{"formula": "monoclinic HfO₂", "sg": "No. 14", "case": "defect pair of a C-on-O substitution and a S-on-O substitution, charge +1, spin 1/2, on the O site with 3 Hf at a mean 2.08 Å and the O site with 3 Hf at a mean 2.08 Å, about C1 symmetry, nucleus: S with 1 C at 1.72 Å and 4 Hf at 2.42 to 3.06 Å, part of the defect, 1.72 Å from the atom with the most spin", "xc": "r2SCAN on HSE06 geometries", "remark": "the isotropic part lacks core polarization", "isotropic ³³S hyperfine coupling a [MHz]": 2.66, "axial ³³S hyperfine coupling b (A∥ = a + 2b) [MHz]": 9.67}
{"formula": "wurtzite AlN", "sg": "No. 186", "case": "defect pair of a S-on-N substitution and a Si-on-Al substitution, charge +1, spin 1/2, about Cs symmetry, nucleus: S with 3 Al at 2.23 to 2.27 Å and 1 Si at 2.30 Å, part of the defect, 2.3 Å from the atom with the most spin", "xc": "DD-PBE0 on HSE06 geometries", "remark": "the isotropic part lacks core polarization", "isotropic ³³S hyperfine coupling a [MHz]": 2.06, "axial ³³S hyperfine coupling b (A∥ = a + 2b) [MHz]": 0.39}
{"formula": "diamond-cubic Ge", "sg": "Fd-3m", "case": "Ga on Ge's site next to S on Ge's site, at the measured lattice, charge 0, spin 1/2, about C3v symmetry, nucleus: S with 3 Ge at 2.48 to 2.49 Å and 1 Ga at 2.52 Å, part of the defect, 2.48 Å from the atom with the most spin", "xc": "DD-PBE0 on HSE06 geometries", "remark": "the cell is far too small for this state; sensitive to the k-mesh; the isotropic part lacks core polarization", "isotropic ³³S hyperfine coupling a [MHz]": 188, "axial ³³S hyperfine coupling b (A∥ = a + 2b) [MHz]": 3.10}